| Formula | Symmetry | System | Functional | Calculated smallest direct gap [eV] | Energy relative to the unstrained cell [meV/atom] | Mean in-plane stress, positive in tension [GPa] |
|---|---|---|---|---|---|---|
| Cd3Hg2S5 | Imm2 | +1.5% biaxial strain in the (001) plane, other dimensions held | DFT-HSE06 | 1.254 | 3.918 | 1.777 |